SevenNet-0 (machine-learned potential) gives ordered HfSnS₁.₅Te₂Se₀.₅ (Pm) (remark: doubtful: it includes the strain energy of another functional's geometry) an energy of mixing ΔE_mix (reference states: Hf₂Sn₂S₃Se₅ and Hf₂Sn₂S₃Te₅, both in space group Pm) of -15.55 meV per atom.